Within TASK, an O vacancy near the interface of SiO2 on Si3N4 (model 2) (4.2 Å into the amorphous SiO2 from interface 1, at a site bonded to 2 Si) (remark: one site in one model; one charge is only metastable; the same calculation in HSE06 missed its lab check) is found to have a (+2/0) charge transition level above the VBM of amorphous Si₃N₄ of -1.19 eV and a (+1/0) charge transition level above the VBM of amorphous Si₃N₄ of -2.98 eV.
Within r2SCAN+rVV10, the band of the Si-O stretch of OH bonded to Hf and Si (one mode per cell) at the reacting site before the step O-HfBr3* + H → O-HfBr2* + HBr (earlier: HfBr4 binds at O-H and loses Br as HBr) on hydroxylated α-cristobalite SiO₂(101) (single silanols, 4.9 OH/nm²) (1.6 nm² cell) (remark: such values missed their lab check in r2SCAN+rVV10; less sure, as it couples to atoms that were held) is found to have a ν̃_harm of 825 cm⁻¹ and a harmonic wavenumber after deuteration (H → D) of 808 cm⁻¹.